DFT results

4H-SiC (space group P63mc), interstitial H next to interstitial N, 4H polytype, charge +1, spin 1/2, about Cs symmetry, nucleus: Si with 4 C at 1.84 to 1.88 Å, 2.65 Å from the atom with the most spin, mean of 2 alike by HSE06 => integrated spin magnetization in the atom's Voronoi volume 0.052 electrons, site-projected net spin of s character (PAW sphere) 0.006 electrons, N_p↑ − N_p↓ in the atom's PAW sphere 0.035 electrons, integrated d spin density inside the atomic PAW sphere 0.009 electrons
diamond cubic silicon, vacancy-oxygen pair (V(Si)–O(i)), charge +1, spin 1/2, about C2v symmetry, nucleus: Si with 4 Si at 2.35 to 2.38 Å, 3.63 Å from the atom with the most spin, mean of 2 alike by HSE06 => integrated spin magnetization in the atom's Voronoi volume 0.014 electrons, site-projected net spin of s character (PAW sphere) 0.002 electrons, N_p↑ − N_p↓ in the atom's PAW sphere 0.003 electrons
wurtzite gallium nitride, fluorine-fluorine pair (F(i)–F(i)), charge -1, spin 1/2, about Cs symmetry, nucleus: Ga with 4 N at 1.90 to 1.97 Å, 1.9 Å from the atom with the most spin, mean of 2 alike by PBEsol on HSE06 geometries => integrated spin magnetization in the atom's Voronoi volume -0.005 electrons
α-quartz silica, iron atom occupying a silicon lattice site (FeSi), charge -1, spin 5/2, about C2 symmetry, nucleus: Si with 4 O at 1.58 to 1.63 Å, 3.14 Å from the atom with the most spin, mean of 2 alike by DD-PBE0 on HSE06 geometries => integrated spin magnetization in the atom's Voronoi volume 0.011 electrons
sinoite (disilicon dinitride oxide), fluorine-vacancy pair (FO–VN), charge -1, spin 1/2, about C1 symmetry, nucleus: Si with 1 O at 1.64 Å, 2 N at 1.74 to 1.76 Å and 1 Si at 2.52 Å, 3.6 Å from the atom with the most spin by PBEsol on HSE06 geometries => integrated spin magnetization in the atom's Voronoi volume 0.091 electrons
m-hafnium oxide, titanium atom occupying a hafnium lattice site (TiHf), charge +1, spin 1/2, about C1 symmetry, nucleus: O with 3 Hf at 2.03 to 2.18 Å, 2.76 Å from the atom with the most spin by r²SCAN on HSE06 geometries => integrated spin magnetization in the atom's Voronoi volume 0.053 electrons
β-silicon nitride, carbon-carbon pair (CN–CN), charge -1, spin 1/2, on the N site with 3 Si at a mean 1.73 Å and the N site with 3 Si at a mean 1.73 Å, about C3h symmetry, nucleus: Si with 3 N at 1.74 to 1.76 Å and 1 C at 1.78 Å, 1.78 Å from the atom with the most spin, mean of 6 alike by DD-PBE0 on HSE06 geometries (remark: this charge is never the stable one) => integrated spin magnetization in the atom's Voronoi volume 0.013 electrons
alpha-alumina, iron atom occupying an aluminum lattice site (FeAl), charge -2, spin 3/2, about C3 symmetry, nucleus: Fe with 6 O at 2.02 to 2.29 Å, part of the defect and with the most spin by r²SCAN on HSE06 geometries => integrated spin magnetization in the atom's Voronoi volume 2.793 electrons